DFT results

Q: What does r2SCAN with spin–orbit coupling give for C6H5Cl2N in P21/c?
A: The valence spin splitting is 0.00 meV, the valence spin splitting coefficient α is 0.00 eV Å, the conduction spin splitting is 0.00 meV and the conduction spin splitting coefficient α is 0.00 eV Å.

Q: What does r2SCAN with spin–orbit coupling give for Tl3OAt in P63/mmc?
A: The valence spin splitting is 0.00 meV, the valence spin splitting coefficient α is 0.00 eV Å, the conduction spin splitting is 0.00 meV and the conduction spin splitting coefficient α is 0.00 eV Å.